Computed values

## CaZn₂P₂ (P-3m1, No. 164), +3% uniaxial strain along [11-20]
WC results
computed smallest direct gap: 0.729 eV

## Ti2SiGeO8 (I-4m2), on the lattice of Hf2SiGeO8
r²SCAN-L results
computed smallest direct gap: 2.336 eV